{"formula": "amorphous form of InGaZnO4", "case": "In atom (bonded to 5 O at 2.05 to 2.18 Å), no defects, quench #1", "xc": "LAK on r2SCAN geometries", "remark": "such values missed their lab check, which had only other elements; a learned potential made the glass", "quadrupole coupling C_Q of ¹¹⁵In [MHz]": 234}